DFT results

1. strontium gold germanide (SrAu₂Ge₂) in I4/mmm: r²SCAN bulk modulus 78 GPa
2. CaNi₄Al₈ intermetallic in I4/mmm: r²SCAN bulk modulus 126 GPa
3. Y3CuGa3Ge2 in P-62m: r²SCAN bulk modulus 85 GPa
4. C₇H₈N₂O₃S in P-1: r2SCAN+rVV10 bulk modulus 17 GPa
5. KCuF3 in P4/mbm: r²SCAN bulk modulus 63 GPa
6. strontium calcium gold phosphide (SrCaAuP) in F-43m: r²SCAN bulk modulus 54 GPa
7. Ba₂Yb(BO₃)₂Cl in P2₁/m: r²SCAN bulk modulus 77 GPa
8. Sr₂CaAl₉ intermetallic in R-3m: r²SCAN bulk modulus 58 GPa
9. Sr₃Au₈ intermetallic in Immm: r²SCAN bulk modulus 64 GPa
10. Ag₃Au₃In₂ intermetallic in Pmmm: r²SCAN bulk modulus 108 GPa
11. pseudo-orthorhombic CAS2: r²SCAN bulk modulus 77 GPa [lab value: CaAl2Si2O8 (anorthite P-1): bulk modulus = 88 GPa (single crystal, isothermal, K' fixed at 4, Al-Si order parameter 0.87, single-crystal X-ray diffraction)]
12. barium bismuth oxide (Ba₄Bi₂O) in P2₁/m: r2SCAN+rVV10 bulk modulus 23 GPa